Simulation summary

formula; symmetry; case; method; remark; result
the reaction OH* → H* + O* on Si-terminated NbSi2(10-12); -; -; harmonic transition-state theory on optB88-vdW//rev-vdW-DF2; the same calculation in rev-vdW-DF2 missed its lab check on barriers; "log10 of the forward rate constant in s⁻¹ (200 °C) 5.2; log10 of the forward rate constant in s⁻¹ (300 °C) 6.6; log10 of the forward rate constant in s⁻¹ (400 °C) 7.5"
zinc-blende InP; F4̄3m; gold-for-indium substitution, net spin 3 μB at charge +1 and 2 μB at charge 0; DFT-HSE06; "the spin is unsure; such values missed their lab check"; emission width at 0 K (electron capture at charge +1) 0.12 eV
AuAl2; Fm-3m; off-center O on Au's site; DFT-r2SCAN; -; "relaxation volume (192-site supercell) -4.6 Å³; distance from the defect atom to the nearest Al atom 1.82 Å; displacement of the O defect atom from the center of its site 1.36 Å; Bader charge of the O defect atom -1.84 e"
monoclinic ZrO2; P21/c; Al on Zr's site, charge 0, spin 1/2, about C1 symmetry, nucleus: Zr with 7 O at 2.03 to 2.34 Å, 2.34 Å from the atom with the most spin; DFT-HSE06; "a lower, rearranged state exists; the isotropic part lacks core polarization"; axial ⁹¹Zr hyperfine coupling b (A∥ = a + 2b) 0.63 MHz
gas-phase dissociative electron attachment e⁻ + HNsBu2 → CH3CH2CHNHCH(CH3)CH2CH3 + CH3⁻; -; parent molecule: di-sec-butylamine; PBE0-D3(BJ)//ωB97X-D3(BJ); not checked against measurements; thermochemical threshold energy at 0 K 3.34 eV
neutral Ne atom interacting with a neutral Se atom in vacuum; -; lowest electronic state found, classical scattering by the repulsive part of the potential, by centre-of-mass energy; scalar-relativistic ωB97M-V; not checked against measurements; "momentum-transfer cross section (at 100 eV) 2.76 Å²; momentum-transfer cross section (at 300 eV) 1.67 Å²; momentum-transfer cross section (at 1000 eV) 0.809 Å²; momentum-transfer cross section (at 3000 eV) 0.365 Å²"
α-cristobalite SiO₂(101) slab terminated by 4.9 single Si–OH groups per nm² of surface; -; "etch step (*O)SiF3 + CH2F2(g) → *OCH2F + SiF4(g) (CH2F2 breaking the last Si-O back bond; once the site has reacted with 2 HF), 1.63 nm² cell"; rev-vdW-DF2//r²SCAN+rVV10; r2SCAN+rVV10 missed its lab check on barriers; "activation barrier (from the adsorbed state) 2.41 eV; transition-state energy (relative to the separated reactants) 2.05 eV; reverse barrier (from the adsorbed products) 2.51 eV"
CoSi2; Fm-3m; Ru on Si's site, rich limits set by the pure elements or spontaneous vacancies, ignoring other compounds; RPBE on r²SCAN geometries; not checked against measurements; "solution energy (Co-rich, Ru from bulk Ru) 0.07 eV; solution energy (Si-rich, Ru from bulk Ru) 0.69 eV"